Computed values

- trigonal Au₃InBi [No. 164]: r2SCAN+rVV10 crystal density 13.47 g/cm³, ΔE vs. competing phases 53 meV/atom, cohesive energy 3.39 eV per atom, DOS at E_F 0.36 per eV per atom
- rhombohedral Ca₂CuO₂Cl [No. 166]: r2SCAN meta-GGA crystal density 3.24 g/cm³, ΔE vs. competing phases 2 meV/atom, cohesive energy 4.94 eV per atom
- orthorhombic SmIrSi [No. 62]: r2SCAN meta-GGA crystal density 11.12 g/cm³, DOS at E_F 0.32 per eV per atom
- rhombohedral ZrCl [No. 166]: optB86b-vdW crystal density 4.69 g/cm³, ΔE vs. competing phases -32 meV/atom, DOS at E_F 0.27 per eV per atom
- trigonal KAlPH [No. 156]: r2SCAN+rVV10 crystal density 2.05 g/cm³, cohesive energy 3.26 eV per atom
- monoclinic Hf₂OsIr₂Pt₃ [No. 12]: r2SCAN meta-GGA crystal density 20.14 g/cm³, ΔE vs. competing phases 44 meV/atom, cohesive energy 7.40 eV per atom, DOS at E_F 0.56 per eV per atom
- Rb2Sn2O3 [Cmcm]: r2SCAN meta-GGA crystal density 4.65 g/cm³, ΔE vs. competing phases -62 meV/atom, cohesive energy 3.93 eV per atom
- Cs2Zr11NbTe8 [Cmmm]: r2SCAN meta-GGA crystal density 5.87 g/cm³, ΔE vs. competing phases -7 meV/atom, cohesive energy 4.90 eV per atom, DOS at E_F 0.47 per eV per atom
- hexagonal Zr₂WB₆ [No. 191]: r2SCAN meta-GGA crystal density 8.19 g/cm³, ΔE vs. competing phases 99 meV/atom, cohesive energy 7.01 eV per atom, DOS at E_F 0.26 per eV per atom
- cubic La₃PbO [No. 221]: r2SCAN meta-GGA crystal density 8.10 g/cm³, ΔE vs. competing phases 13 meV/atom, cohesive energy 5.11 eV per atom, DOS at E_F 0.92 per eV per atom
- orthorhombic ZnGe₄AsF [No. 51]: r2SCAN meta-GGA crystal density 5.12 g/cm³, cohesive energy 3.55 eV per atom, DOS at E_F 0.001 per eV per atom
- MgAs2O6 [P-31m]: r2SCAN meta-GGA crystal density 5.00 g/cm³, cohesive energy 4.49 eV per atom
- monoclinic Ni₂Pt₄Al₂H [No. 6]: r2SCAN meta-GGA crystal density 14.21 g/cm³, cohesive energy 5.16 eV per atom, DOS at E_F 0.422 per eV per atom
- triclinic ZnAl₂S₄ [No. 1]: r2SCAN meta-GGA crystal density 2.81 g/cm³, ΔE vs. competing phases 58 meV/atom, cohesive energy 4.07 eV per atom [lab value: ZnAl2S4 (wurtzite, P63mc): density 2.65 g/cm³]
- monoclinic PtTeSe [No. 12]: r2SCAN+rVV10 crystal density 9.74 g/cm³, ΔE vs. competing phases 11 meV/atom, cohesive energy 4.20 eV per atom, DOS at E_F 0.29 per eV per atom
- hexagonal AcPt₃Al₂ [No. 191]: GGA-PBE crystal density 12.58 g/cm³, ΔE vs. competing phases -6 meV/atom, cohesive energy 5.60 eV per atom, DOS at E_F 0.34 per eV per atom